{"compound": "NiGeS", "space_group": "Pca21", "method": "r2SCAN", "average QTAIM atomic volume of Ni [Å³]": 11.5, "average QTAIM atomic volume of Ge [Å³]": 15.3, "average QTAIM atomic volume of S [Å³]": 17.6}
{"compound": "Li3Ce3TiS8", "space_group": "R-3m", "method": "r2SCAN", "average QTAIM atomic volume of Li [Å³]": 3.9, "average QTAIM atomic volume of Ce [Å³]": 20.2, "average QTAIM atomic volume of Ti [Å³]": 9.3, "average QTAIM atomic volume of S [Å³]": 31.7}